Simulation summary

La₄Au₆CuAgAl₈ in I4̄2m
functional: r²SCAN+SOC
atomic volume: 20.5 Å^3/atom

Rh₂Co₃ intermetallic in R3̄m, (101̄1) facet, film 11.2 angstroms in thickness
functional: GGA-PBEsol
magnetic moment: 1.25 μ_B/atom

lead ruthenium zirconium oxide PbRu₂ZrO₆ in R3, neutral Vac_{Pb}, 40-atom cell, chemical potentials of the pure elements
functional: MS-PBEl
remark: doubtful: it includes the strain energy of another functional's geometry
energy of formation: 0.27 eV

TaRuFeAl intermetallic in F4̄3m, (110) facet, film 4.2 angstroms in thickness
functional: r²SCAN+rVV10
γ_surf: 2.87 J/m^2

BaCdAsF in P4/nmm
functional: HSE
computed E_g (direct): 1.705 eV

HfAgZn intermetallic in I4mm
functional: PET-OMAD-S (machine-learned potential)
minimum optical phonon frequency ω_min at the Γ point (imaginary modes negative): 105.3 1/cm

CaRh₂GeP in I4mm, neutral P_{Ge}, 25 atoms/cell
functional: r²SCAN
density of states within about 0.4 eV of the Fermi energy: 0.495 states/eV per atom

scandium manganese aluminum carbide Sc₂MnAlC in C2/m
functional: GGA-PBEsol
density of states within about 0.4 eV of the Fermi energy: 0.433 states/eV per atom